DFT results

formula & symmetry & theory & remark & mixing energy relative to MgIn2Sb and MgIn2As in the Cm structure [meV per atom] \\
\hline
AsIn4Mg2Sb & #9 & WC & doubtful: the cell and its end members may not have kept one structure & 2.168 \\